| Crystal | Symmetry | Case | Functional | Remark | Result |
|---|---|---|---|---|---|
| C2 Cl1 La2 | C2/c | - | r²SCAN | - | C–C nearest-neighbor distance 1.36 Å; La–C nearest-neighbor distance 2.40 Å; La–Cl nearest-neighbor distance 3.18 Å |
| Br9 Nb2 Rb3 | P63/mmc | (0001) face, top layer Rb, then 3 Br, from the bulk band edges | HSE06 | - | EA 3.7 eV |
| At4 Cs2 Zn1 | P21/m | vacancy on the At sublattice (V_At), site 4f at 0.45 0.51 0.71 | r²SCAN+rVV10 with HSE06 band edges | - | (+1/0) defect level above the top of the valence band 2.16 eV; (+1/0) defect level below the bottom of the conduction band 0.90 eV; (0/-1) defect level above the top of the valence band 2.17 eV; (0/-1) defect level below the bottom of the conduction band 0.89 eV |
| Ti2ZnC | P63/mmc | - | r²SCAN | - | formation energy from the elements -0.6 eV/atom |
| monoclinic GaAlO3 | C2/m | O vacancy, site 4i at 0.5 0 0.24 | HSE06 | further charges may be stable | (+2/0) defect level above the top of the valence band 1.97 eV; (+2/0) defect level below the bottom of the conduction band 3.21 eV |
| 2H-YCuO2 | - | Cu vacancy diffusion, ion charge: 1, path: the easiest | r²SCAN on a learned potential's paths | - | diffusion barrier 1.54 eV |
| Ga1 N1 | - | Sb at the Ga position (Sb_Ga) | r²SCAN with HSE06 band edges | further charges may be stable | (+2/+1) defect level above the top of the valence band 2.46 eV; (+2/+1) defect level below the bottom of the conduction band 0.74 eV; (+1/0) defect level above the top of the valence band 2.79 eV; (+1/0) defect level below the bottom of the conduction band 0.41 eV |
| Mg1 O1 | - | Co in an interstitial position (Co_i) | r²SCAN with HSE06 band edges | further charges may be stable | ZPL position for electron capture by a center of charge +2 3.81 eV; reorganization energy for electron capture by the q = +2 defect 1.52 eV; average phonon energy for electron capture in charge state +2 74 meV; classical activation energy for non-radiative electron capture by a centre of charge +2 0.86 eV; free-to-bound emission peak (radiative electron capture, initial q = +2) 2.29 eV; luminescence band width at 300 K for capture of an electron by the defect with charge +2 0.84 eV |
| Ca4 Mg1 N6 Si2 | Fddd | vacancy on the N sublattice (V_N), site 16f at 0.12 0.49 0.12 | r²SCAN with HSE06 band edges | - | 0–0 transition energy for hole capture starting from charge state 0 2.66 eV; dFC (hole capture, initial charge state 0) 0.84 eV; mean phonon energy of the q → q + 1 hole-capture transition with q = 0 57 meV; lower bound on the Huang–Rhys factor S for hole capture in charge state 0 14.9; ΔEb (classical, nonradiative hole capture, q = 0) 0.98 eV; peak emission energy Eem for hole capture at charge 0 (if radiative) 1.82 eV |
| Ba1 O5 Pt1 Y2 | P4/mbm | (100) face, top layer Y, then 2 O, from the bulk band edges | r²SCAN | - | ionisation energy 3.7 eV |
| Be2 Cd1 Se3 | Fdd2 | In at the Cd position (In_Cd) | HSE06 | - | (+1/0) defect level above the top of the valence band 2.64 eV; (+1/0) defect level below the bottom of the conduction band 0.71 eV; (0/-1) defect level above the top of the valence band 2.65 eV; (0/-1) defect level below the bottom of the conduction band 0.69 eV |
| normal spinel MgIn2S4 | - | (110) face, top layer a half-occupied layer of S, then a half-occupied layer of In, a half-occupied layer of S and MgInS2, from the bulk band edges | r²SCAN | - | ionisation energy 6.9 eV |